- reaction AlH3(N(CH3)3)* → AlH2(N(CH3)3)* + H* on Mo(110) precovered with 3.6 N(CH3)2 per nm², lateral cell area: 1.12 nm²: optB88-vdW//rev-vdW-DF2 (remark: the same calculation in rev-vdW-DF2 missed its lab check on clean surfaces' barriers; the layer rearranges into a higher form than its reference, and a lower one may exist) saddle-point energy with respect to the gaseous reactant -2.15 eV, transition-state destabilization relative to the clean surface, both energies referenced to the gas (positive = less stable) 1.18 eV
- the reaction Ir(EtCp)(chd)* → Ir(cyclo[CH2CHCHCHCHCH])(EtCp)* + H* on Ir(111) precovered with 5.6 NH per nm², 1.61 nm² cell, chd: 1,3-cyclohexadiene: rev-vdW-DF2 (remark: this method missed its lab check on clean surfaces' barriers; counts from the reactant's rearranged layer; the search may have missed a lower arrangement of the layer; any barrier to entering the layer is left out) saddle-point energy with respect to the gaseous reactant 0.29 eV
- the reaction Ru(acac)2(CO)2* → Ru(CH3C(O)CHC(CH2)O)(acac)(CO)2* + H* on Ru(0001) precovered with 5.7 CO per nm², 1.59 nm² cell, acac: acetylacetonate: optB88-vdW//rev-vdW-DF2 (remark: the same calculation in rev-vdW-DF2 missed its lab check on clean surfaces' barriers; any barrier to entering the layer is left out) saddle-point energy with respect to the gaseous reactant -2.65 eV
- *(CH<sub>3</sub>)<sub>3</sub>CNH<sub>2</sub> → *CH<sub>3</sub>C(CH<sub>2</sub>)(CH<sub>3</sub>)NH<sub>2</sub> + *H on CO*-precovered Rh(111), 7.9 CO* nm⁻², lateral cell area: 1.01 nm²: r2SCAN+rVV10//rev-vdW-DF2 (remark: the same calculation in rev-vdW-DF2 missed its lab check on clean surfaces' barriers; any barrier to entering the layer is left out; the slab's lower magnetic state isn't used) saddle-point energy with respect to the gaseous reactant -1.49 eV
- the reaction SiH3N(CH3)2* → N(CH3)2* + SiH3* on Ni/Si-terminated NiSi(111) precovered with 1.9 (Cp) per nm², 1.54 nm² cell: rev-vdW-DF2 (remark: this method missed its lab check on clean surfaces' barriers; a lower path, on which other bonds change too, may exist; any barrier to entering the layer is left out) saddle-point energy with respect to the gaseous reactant -0.34 eV